Calculated properties

Compound & Space group & Functional & Result \\
\hline
FeCoP & Pnma & r2SCAN & mean Bader charge on iron atoms 0.60 e; mean Bader charge on cobalt atoms 0.01 e; mean Bader charge on phosphorus atoms -0.61 e \\
Ag5S2F & Cm & r2SCAN & mean Bader charge on silver atoms 0.43 e; mean Bader charge on sulfur atoms -0.69 e; mean Bader charge on fluorine atoms -0.77 e \\
Zn2(PO4)F & C2/c & r2SCAN & mean Bader charge on zinc atoms 1.47 e; mean Bader charge on phosphorus atoms 3.88 e; mean Bader charge on oxygen atoms -1.51 e; mean Bader charge on fluorine atoms -0.78 e \\
V2Ru3Zn & P4/mmm & r2SCAN & mean Bader charge on vanadium atoms 1.19 e; mean Bader charge on ruthenium atoms -0.87 e; mean Bader charge on zinc atoms 0.25 e \\